Computed values

Compound, Space group, System, Functional, Remark, Conduction-band effective mass [m_e]
MgMn2O8, "P-3m1, #164", -, rVV10, -, 3.14
ordered K2AgAuSe0.5S1.5, "Imm2, #44", -, HSE06, -, 0.21
Sr4PSbCl2, "P2/m, #10", -, TM, doubtful, 0.39
WSTe, "R3m, #160", "nanosheet, layer count 1", rVV10, doubtful, 0.46
MgAg2GeSe4, "C2, #5", -, PBEsol, -, 0.07
HgTeCl, P-1, -, rVV10, -, 0.15
ordered Mo0.75W0.25O2F2, "Imm2, #44", -, r2SCAN+rVV10, -, 0.85
Cs2K2ZnSb2, "R-3m, #166", -, HSE06, -, 0.25
Mg2Sn3O8, "C2/m, #12", -, HSE06, -, 0.32
AgZnVO4, "I-4, #82", -, HSE06, doubtful, 0.85
AlSiTe, "R-3m, #166", "nanosheet, 2-layer slab", HISS+SOC, -, 1.07
Li2BaSrSb2, P-3m1, -, HISS, -, 0.38
hafnium disulphide, "R-3m, #166", "nanosheet, 4-layer slab", r2SCAN+rVV10, -, 0.45
ordered InTe0.25Se0.375S0.375, "Cm, #8", "nanosheet, layer count 1", HSE06+D3(BJ), -, 0.21
BeZn3S4, "I-42m, #121", -, HSE06, -, 0.23
BeMgGe2N4, "Ama2, #40", -, vdW-DF2, -, 0.26
PbCdSn2S4, "Pm, #6", "nanosheet, layer count 1", rVV10, -, 0.15
ordered SrSe0.8Te0.2, "I4/m, #87", -, HSEsol, doubtful, 0.37
RbHgBiBr6, "P312, #149", -, mBEEF, -, 0.94
Mg2Hg2Te3Se, Pm, -, GLLB-SC, -, 0.12
BaMg2N2O8, "P-3, #147", -, r²SCAN, -, 0.60
Hf2PtSe4S2, "Cm, #8", -, r2SCAN+D3(BJ), doubtful, 0.95
ordered Li4Zn0.5Cd0.5N2, "P2/m, #10", -, TASK, -, 0.54
Th2Tl2Au2Se5S, Amm2, -, PBEsol, -, 0.34